DFT results

r²SCAN run on tetragonal ordered Zr₀.₅Hf₀.₅Ru in P4/mmm finished: ab-plane ρ × λ = 21.31 10⁻¹⁶ Ω m², bulk resistivity × MFP, c direction = 21.02 10⁻¹⁶ Ω m²
vdW-DF-cx run on monoclinic Sc₂NbPt₆Ni₃ in C2/m finished: N(E) within ~0.4 eV of EF = 0.510 states/eV per atom
r²SCAN run on tetragonal MoPtNi₂ in I4/mmm finished: N(E) within ~0.2 eV of EF = 0.752 states/eV per atom, mean Fermi velocity ⟨vF⟩ = 3.619 10⁵ m/s, Drude plasma energy ħω_p averaged over directions = 4.999 eV, intraband plasma frequency ωp (E ∥ ab) = 5.794 eV, ħω_p,c = 2.799 eV, ρ0λ averaged over transport directions = 8.656 10⁻¹⁶ Ω m²
r2SCAN-L run on cubic CaYCu₄ in F4̄3m finished: ΔHf = -0.12 eV atom⁻¹